- Ba$_2$AuP (R3m): DFT-PBEsol elastic constant C33 46.12 GPa, elastic constant C44 16.91 GPa, Poisson's ratio (Hill average) 0.296, longitudinal speed of sound in a polycrystal 2.811 km/s, transverse speed of sound in a polycrystal 1.513 km/s, elastic Debye temperature 154.1 K
- SrCaBeP2 (Cmc21): DFT-PBEsol lowest optical phonon at the zone centre (negative if imaginary) 88.70 cm⁻¹
- Au$_2$InBS$_4$ (I-4): PET-OMat-S (machine-learned potential) energy of formation -0.2 eV/atom
- Na$_2$ThPbSeS$_3$ (Pm): DFT-PBEsol elastic Debye temperature 226.9 K
- RbKO6 (C2/m): DFT-r2SCAN lowest optical phonon at the zone centre (negative if imaginary) 45.50 cm⁻¹
- Sr$_3$NbSn$_2$O$_9$ (P-3m1), using the Ba$_3$NbSn$_2$O$_9$ cell parameters: DFT-PBEsol calculated band gap 0.0 eV
- MgLiVO$_4$ (Cmcm), under an applied pressure of 2.5 GPa: DFT-PBEsol (remark: without LO-TO splitting) top optical phonon 914 cm-1
- Ca$_3$Cd$_2$As$_4$ (C2/m), using the Ca$_3$Cd$_2$P$_4$ cell parameters: DFT-PBEsol density of states within about 0.2 eV of the Fermi level 0.153 states/eV per atom
- CaCdO2 (P4/mmm): DFT-r2SCAN density 5.735 g/cm³, mean distance to the nearest neighbour 2.369 Å, mean distance from Ca to its 6 nearest neighbours 2.373 Å, mean distance from Cd to its 6 nearest neighbours 2.373 Å
- Mg$_5$PdZn (P4/mmm): PBEsol+SOC density of states within about 0.2 eV of the Fermi level 0.374 states/eV per atom
- ZrNi2Si2 (I4/mmm): optB86b-vdW calculated band gap 0.0 eV
- MoAl7 (P2/m): DFT-HSE06 density of states within about 0.2 eV of the Fermi level 0.386 states/eV per atom
- LiScIrP (F-43m): MS2 calculated smallest direct gap 0.376 eV
- TiSnO$_4$ (I4$_1$/amd): DD-PBE0 calculated band gap 5.0 eV
- Mn$_5$Hg$_2$S$_6$Se (Imm2): PET-OMat-S (machine-learned potential) (remark: not the ground state; without LO-TO splitting) top optical phonon 280 cm-1
- MnIn (P6/mmm): SevenNet-0 (machine-learned potential) lowest optical phonon at the zone centre (negative if imaginary) 43.54 cm⁻¹